Q: What does rev-vdW-DF2 give for an ordered monolayer of the carboxylic acid C13H26O2 (R-COOH → RCOO* + ½ H2, R = dodecyl) on bare Ni(111) (4.81 molecules per nm², 1 per cell)?
A: The number of gauche bonds in the tails is 0 per cell, the mean number of bonds to the surface is 2 per molecule and the mean bond length from the molecule's O to the surface's Ni is 1.94 Å.

Task: estimate the HSE06-D3(BJ)//r²SCAN+rVV10 result for the reaction Al(acnac)2* + F* + Hacnac(g) → Al(acnac)3* + HF(g) (acnac = 4-iminopent-2-en-2-olate) at a top Al atom (originally bonded to 3 F and 3 O) on fluorinated α-Al2O3(0001) with 10.2 F/nm² (after surface restructuring, in a cell of 1.37 nm²) (remark: not checked against measurements; a state may be metastable; crowded by its periodic images; the surface has many rebuilt forms, and lower ones may exist).
Answer: reaction energy of the ligand's uptake 0.13 eV

Task: estimate the RPBE//r²SCAN+rVV10 result for the ligand transfer O* + POCl3 → O-POCl2* + Cl*, which hands Cl to a top Zn atom (originally bonded to 3 O) on clean wurtzite ZnO(10-10) surface (surface unit cell of 1.34 nm²) (remark: not checked against measurements).
Answer: adsorption energy before reaction (negative if bound) -0.06 eV and reaction energy (from the separated reactants to the product) -2.02 eV

Task: estimate the LAK ΔSCF on r²SCAN geometries result for an O atom (neighbours In at 2.06 Å (which has 5 O), In at 2.08 Å (5 O), In at 2.08 Å (5 O); 2.52 Å from the defect) at an O vacancy (charge +2; the missing O was bonded to 4 In; nearest metals In at 2.4 Å, In at 2.4 Å, In at 2.4 Å, In at 2.5 Å and In at 3.1 Å) in In2O3 in the amorphous phase (remark: not checked against measurements; a learned potential made the glass; without the cell's charged background, about 0.2 eV higher per unit of positive charge).
Answer: core-level O 1s binding-energy shift (relative to its element's mean in the defect-free film) 0.24 eV

Q: What does a mean-field microkinetic model on optB88-vdW//rev-vdW-DF2 (worse than guessing on published processes) give for thermal ABC-type ALD of Ni2Al3 (A = Ni(CO)4, B = AlCl3, C = H2) on Al-terminated Ni2Al3(10-11) (doses: 10 Pa for 2 s then 100 Pa for 10 s then 100 Pa for 10 s, with 5 s purges) (remark: this model missed its lab check; growth from the precursor alone may be false; the model has no sink for the precursor's carbon, so any that stays limits growth; unlimited, CVD-like growth from an endless supply of gas, off the film's composition, with solid C favoured)?
A: The net Al growth per cycle (100 °C) is 0.00 atoms/nm² and the net Ni growth per cycle (100 °C) is 21 atoms/nm².

Task: estimate the ωB97M-V/C-PCM//B3LYP-D4 result for the silicon nitride wet-etch step in which H2O cleaves the Si-N bond of the model cluster Si(NHSiH3)(NH2)2-NH2 in aqueous solution (associative pathway in pure water, 3 extra explicit H2O) (remark: this method missed its lab check).
Answer: Gibbs energy of the second intermediate relative to the separated reactants (adduct, 25 °C) 5.1 kJ/mol and Gibbs energy of the second transition state relative to the separated reactants (Si-N breaks, 25 °C) 5.9 kJ/mol

Task: estimate the r²SCAN-D4//ωB97X-D3(BJ) result for the gas-phase abstraction Ti(N(CH3)2)3Cp + CH3 → Ti(CH3NCH2)(N(CH3)2)2Cp + CH4 (remark: the same calculation in ωB97M-V missed its lab check on activation energies).
Answer: activation enthalpy at 298 K (from separated reactants, doublet path) 9.3 kJ/mol

Task: estimate the rev-vdW-DF2 result for the reaction SiBr3I* → SiBr2I* + Br* on Mo/Si-terminated tetragonal MoSi2(110) (remark: not checked against measurements).
Answer: reaction energy (each species adsorbed separately) -0.70 eV

Q: What does r²SCAN+rVV10 give for the band of the bend of OH bonded to Si (mixed with the Si-O stretch of OH bonded to Si; motion of the slab's own bonds; one mode per cell) at the reacting site after the step O-H* + SiHCl3 → O-SiHCl2* + HCl on amorphous SiO2 with 4.1 OH/nm² (1.5 nm² supercell) (remark: one small patch, and a learned potential made the glass; the product may have lower forms)?
A: The share of the named motion in the band is 48 %.

Q: What does rev-vdW-DF2 give for (2,4-dimethylpentadienyl)(ethylcyclopentadienyl)ruthenium adsorbed on bare RuO2(110) (coverage 0.85 per nm², intact) (remark: the same calculation in r2SCAN+rVV10 missed its lab check; partly dissociated, with a bond stretched by over 18%)?
A: The adsorption energy (negative if bound) is -2.06 eV.

Task: estimate the RPBE//r²SCAN+rVV10 result for the reaction Cu* + Cl* + 2 SMe2(g) → Cu vacancy + CuCl(SMe2)2(g) at a top Cu atom (originally bonded to 3 Cl) on CuCl(110) (1.60 nm² cell) (remark: not checked against measurements; the whole slab distorted, so it may not be the real surface).
Answer: overall reaction energy per atom removed -0.20 eV

Q: What does ωB97M-V//r²SCAN+rVV10 with a CCSD(T) cluster correction give for the reaction GeH4(g) + H* → GeH3* + H2(g) (exchange with a surface group; the molecule's Ge atom gives one of its own H atoms to the leaving group, and takes the surface's) at a surface Ge atom on H-terminated Ge(111) (surface cell area 1.25 nm²) (remark: not checked against measurements)?
A: The adsorption energy before reaction (negative if bound) is -0.16 eV, the reaction energy (from the separated reactants to the separated products) is -0.44 eV, the reaction energy (from the separated reactants to the adsorbed products, before desorption) is -0.48 eV and the desorption energy of the gaseous product is 0.04 eV.

Q: What does DD-RSH-CAM give for a Ta interstitial defect (Ta_i) in rhombohedral perovskite lanthanum aluminate (remark: the guest may have taken a host atom's site; this charge state isn't settled)?
A: The distance from the Ta atom to its nearest neighbour, O (charge +5) is 1.87 Å and the distance from the Ta atom to its nearest neighbour, O (charge +4) is 1.89 Å.

Task: estimate the r²SCAN+rVV10 result for the reaction O-H* + Sb(NMe2)3 → O-Sb(NMe2)2* + HNMe2 (first ligand exchange) on hydroxylated monoclinic HfO2(-111), with 2.3 terminal OH and 2.3 bridging OH per nm² (1.31 nm² cell).
Answer: zero-point correction to the activation barrier (from the adsorbed state) -0.08 eV, zero-point correction to the transition-state energy (relative to the separated reactants) -0.07 eV, zero-point correction to the adsorption energy before reaction 0.01 eV and zero-point correction to the reaction energy (from the separated reactants to the separated products) 0.00 eV

Q: What does r²SCAN-D4/SMD//B3LYP-D4 give for the aqueous oxidation of the Si-P bond of Si(OH)3-PH2 (a cluster model of phosphorus-doped silicon) by HO2⁻ (3 extra explicit H2O, [etchant] = 1 M, multistep oxidation pathway) (remark: this method missed its lab check)?
A: The Gibbs energy of the product complex relative to the separated reactants (25 °C) is -423.4 kJ/mol.

Task: estimate the LDA result for polar orthorhombic (Pca21) Hf0.5Zr0.5O2 with Zn on 6.25% of the cation sites and W on 6.25% of the cation sites (fully relaxed, single Hf14Zr14Zn2W2O64 SQS) (remark: not checked against measurements).
Answer: lattice constant a 5.188 Å, lattice constant b 4.975 Å and lattice constant c 5.003 Å

Q: What does harmonic transition-state theory on RPBE//rev-vdW-DF2 give for the reaction IrCp(CO)2* → Ir(cyclo[CCHCHCHCH])(CO)2* + H* on Ir(211) precovered with 7.7 CO per nm² (1.82 nm² surface supercell) (remark: may be too fast, as any rise to the separated fragments isn't counted)?
A: The log10 of the reaction probability per collision from the gas (300 °C, if the layer doesn't block it) is -19.5.

Q: What does r²SCAN+rVV10 give for the etch step (*N)2(*NH)SiF + HF(g) + H2O(g) → (*N)2SiF2 + *NH2 + H2O(g) (HF breaking the Si-N back bond (to *NH), with H2O as the proton's relay) on amorphous Si3N4 with 4.3 NH2 and 4.3 NH per nm² (at the Si that starts bonded to F at 1.61, N at 1.70, N at 1.78 and N at 1.82 Å, whose 1.70 Å bond breaks, 1.16 nm² cell) (remark: not checked against measurements; one patch of a glass that a learned potential made; one site of one small amorphous model; the surface is metastable, as it has a lower form)?
A: The co-adsorption energy of both molecules before reaction (negative if bound) is -1.66 eV.

Task: estimate the RPBE on r²SCAN geometries result for substitutional Be on the Hf site (BeHf) in hafnium nitride (HfN) [Fm-3m, #225] (Δμi ≤ 0 and vacancy E_f ≥ 0 as the only bounds on the rich limits, no limits from other compounds) (remark: not checked against measurements).
Answer: solution energy (Hf-rich, Be from bulk Be) 1.75 eV and solution energy (N-rich, Be from bulk Be) 0.99 eV

Task: estimate the RPBE result for P diffusion along the Σ5 (210)[001] symmetric tilt grain boundary in bcc Mo (remark: the same calculation in r2SCAN missed its lab check; may depend on the cell's width).
Answer: energy of the P interstitial or interstitialcy above the most stable state of P there 1.07 eV

Task: estimate the HSE06 on r²SCAN geometries result for an O atom (bonded to 1 In, 1 Ga and 1 Zn; 3.23 Å from the defect) at an O vacancy holding one H (charge -1; as H on metal; the missing O was bonded to 3 In and 1 Zn; nearest metals Zn at 1.7 Å, In at 1.9 Å, In at 2.0 Å, In at 2.4 Å and Ga at 3.7 Å) in non-crystalline In–Ga–Zn oxide with [In]:[Ga]:[Zn] = 2:1:1 (remark: such values missed their lab check; a learned potential made the glass; it may ionize in a larger cell; metals trap two of the electrons, and in HSE06 such forms are almost never as stable as charge +1).
Answer: quadrupole coupling C_Q of ¹⁷O 5.48 MHz

Q: What does r²SCAN+rVV10 give for the band of the symmetric C-H stretch of CH3 bonded to N (6 modes per cell) at the reacting site after the step C-H* + Hf(NMe2)4 → C-Hf(NMe2)3* + HNMe2 on (111)-oriented diamond with hydrogen termination (one H per topmost C) (0.9 nm² supercell) (remark: not checked against measurements; the product may have lower forms)?
A: The infrared intensity (per cell, field normal to the surface) is 17 km/mol.

Q: What does HISS give for C on Hf's site near the interface of amorphous HfO2 on amorphous SiO2 (0.1 Å into the amorphous SiO2 from interface 2, at a site bonded to 7 O) (remark: one site in one model; a metastable level in HSE06; includes a wider rearrangement of the stack; not converged with the cell's size; the same calculation in HSE06 missed its lab check)?
A: The transition level above valence band of amorphous HfO2 (+1/0) is 1.08 eV, the transition level above valence band of amorphous HfO2 (0/-1) is 5.27 eV, the transition level above valence band of amorphous HfO2 (-1/-2) is 3.32 eV, the transition level above valence band of amorphous HfO2 (-2/-3) is 5.93 eV and the transition level above valence band of amorphous HfO2 (-3/-4) is 4.86 eV.

Q: What does optB88-vdW//rev-vdW-DF2 give for the reaction Ru(acac)2(CO)2* → Ru(acac)(CO)2* + acac* on Ru(10-15) precovered with 10.6 B per nm² (1.69 nm² cell, acac: acetylacetonate) (remark: the same calculation in rev-vdW-DF2 missed its lab check on clean surfaces' barriers; the surface itself rearranges; the barrier may be too high, as the path starts above the reactants' lowest state; the search may have missed a lower arrangement of the layer; DFT didn't follow the whole path)?
A: The activation barrier from the adsorbed reactant is 0.71 eV.

Q: What does non-spin-polarized r²SCAN+rVV10//rev-vdW-DF2 give for CH3CH(CH3)CH(CH3)CH3* → CH3CH(CH3)C(CH3)CH3* + H* on the (110) surface of RuAl (remark: the same calculation in rev-vdW-DF2 missed its lab check; these minima needn't be the lowest)?
A: The forward barrier from the local minimum just before the transition state is 0.965 eV and the reverse barrier from the local minimum just after the transition state is 0.555 eV.

Q: What does r²SCAN give for a Ga atom (bonded to 4 O; 2.55 Å from the defect) at an O vacancy holding one H (charge +1; as H on metal; the missing O was bonded to 3 Ga; nearest metals Ga at 1.7 Å, Ga at 2.7 Å, Ga at 2.8 Å, Ga at 3.1 Å and Ga at 3.4 Å) in amorphous gallium zinc oxide with an atomic Ga:Zn ratio of 5:1 (remark: such values missed their lab check; a learned potential made the glass; the sign means little, as η is near 1)?
A: The quadrupole coupling C_Q of ⁷¹Ga is -19.7 MHz and the field-gradient asymmetry η is 0.96.

Task: estimate the HISS result for O on C's site next to Sc on Si's site in 4H-SiC [P63mc] (on the hexagonal site of C and the quasi-cubic site of Si, net spin 1 μB at charge 0 and 0 μB at charge -1) (remark: such values missed their lab check).
Answer: relaxation energy (charge 0, from the geometry of charge -1) 0.73 eV, Huang Rhys factor (charge 0, from the geometry of charge -1) 16, effective phonon energy (charge 0, along the 0/-1 configuration coordinate) 43 meV, relaxation energy (charge -1, from the geometry of charge 0) 0.62 eV, Huang Rhys factor (charge -1, from the geometry of charge 0) 12 and effective phonon energy (charge -1, along the 0/-1 configuration coordinate) 49 meV

Q: What does r²SCAN give for an additional scandium atom in the amorphous Si2N2O matrix (in the +1 charge state, mean over the most stable site of each cell) (remark: this method missed its lab check; a learned potential made the glass; the guest binds to a flaw of the glass in some cells)?
A: The distance from Sc to its nearest atom is 1.95 Å.

Task: estimate the r²SCAN-D4/SMD//B3LYP-D4 result for the Zn-O cleavage step in wet etching of In, Ga, Zn or Sn oxide (e.g. IGZO or ITO) with aqueous HCl (cluster model Zn(OH)(H2O)2-OSn(OH)3) (route starting with metal binding of the new group, in 1 M pre-associated etchant with 3 extra explicit solvent waters) (remark: this method missed its lab check; the metal has fewer neighbors than in many solids, so may react far more easily than its film; the metal may hold too few waters; ωB97M-V's barriers on metals are below measured ones; forms with a further bridge, which can be much lower, were left out).
Answer: Gibbs energy barrier at 25 °C (largest rise from the reactants or any minimum reached first) 30.9 kJ/mol and log10 of the Eyring rate per bond in s⁻¹ (25 °C, 1 mol/L of preassociated etchant) 7.4

Task: estimate the HSE06 result for Sr on In's site in zinc-blende InSb [F-43m] (remark: an unsure finite-size correction; spin-orbit coupling matters here, and is left out; this method missed its lab check).
Answer: transition level above valence band (0/-1) 0.16 eV and transition level below conduction band (0/-1) 0.20 eV

Task: estimate the rev-vdW-DF2 result for Cu(P(CH3)3)Cp adsorbed on Al-terminated θ-CuAl2(001) precovered with 15.9 Al per nm² (1.83 nm² surface supercell).
Answer: shortest bond from adsorbate Cu to surface Al 2.39 Å, shortest bond from adsorbate C to surface Al 2.23 Å, Cu-P bond length within the adsorbate 2.32 Å, longest C-P bond length within the adsorbate 1.84 Å, longest C-C bond length within the adsorbate 1.46 Å and Cu-C bond length within the adsorbate 2.24 Å

Q: What does r²SCAN+rVV10 give for Mg/Zr co-substituted wurtzite AlN with cation-site fractions of 16.7% Mg and 16.7% Zr ((0001) thin film, in-plane biaxial strain 0%, one Al32Mg8Zr8N48 quasirandom supercell, homogeneous ferroelectric switching along the path through the planar h-BN-like configuration)?
A: The volume per cation site (at the transition state) is 20.69 Å³, the c/a ratio (at the transition state) is 1.401 and the computed band gap (at the transition state) is 0.97 eV.